Simulation summary

Li3Cr2PaTe6 [C2/m] by r2SCAN+rVV10 → absolute local spin moment on Cr including SOC 3.65 μ_B, absolute local spin moment on Pa including SOC 0.68 μ_B, total spin moment (SOC included) 7.96 μB per formula unit
Bi$_3$AmS$_6$ [P2$_1$/m] by r2SCAN+rVV10 → absolute local spin moment on Am including SOC 5.68 μ_B, total spin moment (SOC included) 5.83 μB per formula unit
CrUF6 [C2/m] by r2SCAN+U → absolute local spin moment on Cr including SOC 3.09 μ_B, absolute local spin moment on U including SOC 1.64 μ_B, total spin moment (SOC included) 5.89 μB per formula unit
Rb$_4$OsN$_3$ [P-1] by r2SCAN+rVV10 → absolute local spin moment on Os including SOC 0.22 μ_B
TiMnIrAl [I-4m2] by r²SCAN → absolute local spin moment on Mn including SOC 3.62 μ_B
Fe$_2$Co$_2$Pt$_3$ [Cmmm] by r²SCAN → absolute local spin moment on Fe including SOC 3.24 μ_B, absolute local spin moment on Co including SOC 2.11 μ_B, absolute local spin moment on Pt including SOC 0.39 μ_B, total spin moment (SOC included) 11.38 μB per formula unit
Rb5UTe5 [C2/m] by r2SCAN+rVV10 → absolute local spin moment on U including SOC 1.60 μ_B
RhPt3 [P4/mmm] by r²SCAN → absolute local spin moment on Rh including SOC 0.95 μ_B, total spin moment (SOC included) 1.75 μB per formula unit
CrWO$_4$ [P2$_1$/c] by r2SCAN+U → absolute local spin moment on Cr including SOC 2.50 μ_B, absolute local spin moment on W including SOC 0.51 μ_B, total spin moment (SOC included) 3.97 μB per formula unit
AlOsO$_4$ [I4$_1$md] by r²SCAN → absolute local spin moment on Os including SOC 1.14 μ_B
KRuTeO6 [P312] by r²SCAN → absolute local spin moment on Ru including SOC 1.52 μ_B
K$_2$Ce$_2$NpS$_6$ [C2/m] by r2SCAN+rVV10 → absolute local spin moment on Ce including SOC 0.93 μ_B, absolute local spin moment on Np including SOC 2.85 μ_B, total spin moment (SOC included) 4.85 μB per formula unit
Rb$_3$PaU$_2$S$_6$ [C2/m] by r2SCAN+rVV10 → absolute local spin moment on Pa including SOC 1.00 μ_B, absolute local spin moment on U including SOC 2.40 μ_B
LaOsO$_5$ [C2/c] by r²SCAN → absolute local spin moment on Os including SOC 0.30 μ_B
Tl2PtNp3O12 [R-3m] by r²SCAN → absolute local spin moment on Np including SOC 0.92 μ_B, total spin moment (SOC included) 0.95 μB per formula unit
Ti$_2$PdPt [Cmmm] by r²SCAN → absolute local spin moment on Ti including SOC 0.64 μ_B
Gd$_4$ReBr$_4$ [P4/ncc] by r2SCAN+rVV10 → absolute local spin moment on Gd including SOC 7.10 μ_B, absolute local spin moment on Re including SOC 0.64 μ_B, total spin moment (SOC included) 28.90 μB per formula unit
KBiVCl$_6$ [P-31c] by r2SCAN+U+rVV10 → absolute local spin moment on V including SOC 2.50 μ_B, total spin moment (SOC included) 2.99 μB per formula unit
Sr$_2$MnSbO$_6$ [I4/m] by r2SCAN+U → absolute local spin moment on Mn including SOC 3.34 μ_B, total spin moment (SOC included) 4.00 μB per formula unit
Ba$_2$Pu$_2$O$_7$ [Imma] by r²SCAN → absolute local spin moment on Pu including SOC 2.52 μ_B
BaZnMnTe$_3$ [Cmcm] by r2SCAN+rVV10 → absolute local spin moment on Mn including SOC 4.52 μ_B
UPdAs$_2$ [P4/nmm] by r²SCAN → absolute local spin moment on U including SOC 1.72 μ_B, absolute local spin moment on Pd including SOC 0.23 μ_B, total spin moment (SOC included) 1.47 μB per formula unit
U$_2$Ta$_6$O$_{19}$ [Cmcm] by r2SCAN+U → absolute local spin moment on U including SOC 1.57 μ_B, total spin moment (SOC included) 3.78 μB per formula unit
AgCrHfS$_4$ [P2] by r²SCAN → absolute local spin moment on Cr including SOC 2.75 μ_B
Bi$_6$Cr$_5$Se$_{16}$ [P-1] by r²SCAN → absolute local spin moment on Cr including SOC 2.89 μ_B, total spin moment (SOC included) 14.98 μB per formula unit
Na$_3$Mn$_2$Te$_4$ [C2/c] by r2SCAN+rVV10 → absolute local spin moment on Mn including SOC 4.13 μ_B
MgRuSbO$_6$ [P4$_2$nm] by r²SCAN → absolute local spin moment on Ru including SOC 1.55 μ_B
Mg14CoSb [P-6m2] by r²SCAN → absolute local spin moment on Co including SOC 1.84 μ_B
Tl2Ba2CuO6 [Cmce] by r2SCAN+U → absolute local spin moment on Cu including SOC 0.56 μ_B
VMnIr$_6$ [P-6m2] by r²SCAN → absolute local spin moment on Mn including SOC 3.31 μ_B
double perovskite La$_2$NiPtO$_6$ by r2SCAN+U → absolute local spin moment on Ni including SOC 1.67 μ_B
NiPt [Cmcm] by r²SCAN → absolute local spin moment on Ni including SOC 1.00 μ_B, absolute local spin moment on Pt including SOC 0.36 μ_B, total spin moment (SOC included) 1.29 μB per formula unit